Computed values

formula & space group & experimental value & theory & result \\
\hline
monoclinic ordered Cs0.2Rb0.8F & No. 12 & - & hybrid DFT (HSE06) & theoretical minimum direct band gap 7.80 eV \\
trigonal BaBi2O6 & No. 162 & optical gap 2.6 eV (diffuse reflectance) & DFT (r2SCAN) & theoretical minimum direct band gap 2.00 eV \\
PbI2 & I-42d & PbI2 (P-3m1): band gap 2.3 eV & hybrid DFT (HSE06) & theoretical minimum direct band gap 2.98 eV \\
elpasolite Cs2KGaF6 & - & - & r2SCAN0 & theoretical minimum direct band gap 10.14 eV; density 4.55 g/cm³; decomposition energy ΔE_d (compound minus competing phases) -37 meV/atom \\
cubic Ra2HgGe & No. 225 & - & hybrid DFT (HSE06) & theoretical minimum direct band gap 0.55 eV \\
monoclinic Cs2Sn2S5 & No. 15 & - & hybrid DFT (HSE06) & theoretical minimum direct band gap 2.95 eV \\
monoclinic Sr2ScTaO6 & No. 12 & - & hybrid DFT (HSE06) & theoretical minimum direct band gap 5.11 eV; density 6.32 g/cm³; decomposition energy ΔE_d (compound minus competing phases) -66 meV/atom \\
rhombohedral La2CuCoO6 & No. 148 & - & r2SCAN+rVV10 & theoretical minimum direct band gap 0.57 eV \\